DFT results

With HSEsol+SOC, we obtain for AuCuSnZr (Pmmm) a theoretical energy gap of 0.00 eV.